Computed values

tungsten molybdenum telluride WMo2Te6 (C2/m)
functional: r²SCAN
near-Fermi-level density of states (DOS, window half-width ≈ 0.2 eV): 0.547 states/eV per atom

CSi (P3m1), +2% uniaxial strain along [1-100], other dimensions held
functional: Vashishta (force field)
E_strain: 4.975 meV per atom
uniaxial stress σ (positive in tension): 7.563 GPa

nickel boride NiB4 (R-3m), +1.6% biaxial strain in the (0001) plane, other dimensions held
functional: r²SCAN
near-Fermi-level density of states (DOS, window half-width ≈ 0.2 eV): 0.166 states/eV per atom
E_strain: 6.063 meV per atom
mean biaxial stress (tension positive): 7.995 GPa

C22H8NiO6S12 (P21/c)
functional: rSCAN
remark: doubtful: the result may have an error that comes from the set-up or the analysis
electron effective mass m*: 2.13 m0

AlCu2Ga4InLa2 (Pmm2), on the lattice of La2Au2AlInGa4
functional: r²SCAN
mean nearest-neighbour distance: 2.667 Å
average of the 5 shortest interatomic distances from the Cu site: 2.542 Å

BePb3S2Se2 (R3m)
functional: r²SCAN
average volume per atom: 30 Å³/atom

C18H22Al2O4Se2 (P-1), at 4 GPa
functional: HSE06+D3
first-shell Se bond distance (max.): 1.896 Å
(V − V0)/V0: -19.40 %

Ti5MnRh4 intermetallic (P4/mmm)
functional: HSE03
average volume per atom: 14 Å³/atom